Simulation summary

| Formula | Space group | System | Functional | Remark | Result |
|---|---|---|---|---|---|
| zinc-blende SiGe | F-43m | Ni on Si's site, an ordered alloy, charge -1, spin 1/2, about Cs symmetry, nucleus: Si with 4 Ge at 2.40 to 2.43 Å, 3.71 Å from the atom with the most spin, mean of 2 alike | hybrid DFT (HSE06) | not the lowest state that a search found; not HSE06's ground state; the isotropic part lacks core polarization | principal ²⁹Si hyperfine value (smallest in size) -15.8 MHz; principal ²⁹Si hyperfine value (middle in size) -17.0 MHz; principal ²⁹Si hyperfine value (largest in size) -20.3 MHz |
| bare rutile TiO2(110) | - | ordered monolayer of the alcohol C12H26O (R-OH → RO* + H*, R = dodecyl, H* on a surface anion), molecules packed at 2.61 per nm², 1 to a cell | BEEF-vdW on rev-vdW-DF2 geometries | this kind of calculation missed its lab check; sensitive to the slab's thickness; such changes were mostly too negative | change in work function on coating (the step in the vacuum level, with no band bending) -1.22 eV |
| dangling bond on an O bonded to a single Ge, near the interface of GeO2 on Ge(110) | - | 1.6 Å into the a-GeO2 layer from interface 1, E_F at E_V(Ge), reference: H2 molecules | DFT (r2SCAN) | one site in one model; a nearby site is lower; a lower state of another sort isn't counted; not checked against measurements | formation energy from the H-passivated site (charge -1) 1.63 eV |
| substitutional Mg on the S site in freestanding 2H-WS2 monolayer | - | - | rev-vdW-DF2 | - | most stable charge with Fermi level in mid gap 0.00 e |
| H/Si(001)-(2×1) (fully covered apart from the reacting sites) | - | band of the antisymmetric deformation of SiH3 bonded to Si (2 modes per cell) at the reacting site after the step SiH3Cl(g) → SiH3* + Cl* (at the two atoms of one dimer (bare Si and bare Si)), cell area 2.4 nm² | r2SCAN+rVV10 | not checked against measurements; the product may have lower forms | infrared intensity (per cell, field normal to the surface) 1.1 km/mol |
| AlGa3P4 | P-43m, no. 215 | Ti atom occupying a Ga lattice site, atomically ordered alloy, each species in equilibrium with its pure elemental phase | r2SCAN with HSE06 band edges | not checked against measurements | formation energy with Fermi level in mid gap 0.45 eV; most stable charge with Fermi level in mid gap 0.00 e |
| amorphous SiO2 with 4.1 F per nm² | - | etch step (*O)3SiF + HF(g) + HF(g) → (*O)2SiF2 + *OH + HF(g) (HF breaking the Si-O back bond, with a second HF as the proton's relay), at the Si that starts bonded to F at 1.56, O at 1.61, O at 1.62 and O at 1.64 Å, whose 1.64 Å bond breaks, 1.45 nm² cell | transition-state theory on HSE06-D3(BJ)//r2SCAN+rVV10 with a ωB97M-V cluster correction | r2SCAN+rVV10 missed its lab check on barriers; one patch of a glass that a learned potential made; one site of one small amorphous model; the surface is metastable, as it has a lower form | log10 of the rate constant of crossing the barrier in s⁻¹ (from the adsorbed state, 25 °C) -3.6; log10 of the rate constant of crossing the barrier in s⁻¹ (from the adsorbed state, 250 °C) 3.0; log10 of the rate constant of crossing the barrier in s⁻¹ (from the adsorbed state, 600 °C) 6.5 |
| 12.5 cat.% Y + 6.25 cat.% Ge co-doped tetragonal HfO2 (P42/nmc) with compensating O vacancies on 3.12% of O sites | - | stress-free, Hf26Y4Ge2O62 SQS supercell, one configuration | r2SCAN+rVV10 | not checked against measurements; the tetragonal cell is distorted, and is tetragonal only on average | Hill bulk modulus 194 GPa; Hill shear modulus 45 GPa |